Computed values

- antipolar orthorhombic (Pbca) HfO2 co-doped with 3.12 cat.% Sc and 3.12 cat.% P, zero stress, one Hf30ScPO64 special quasirandom structure (SQS): r2SCAN+rVV10 mean Bader charge on Sc atoms 2.13 e, mean Bader charge on Hf atoms 2.73 e, mean Bader charge on P atoms 3.82 e, mean Bader charge on O atoms -1.37 e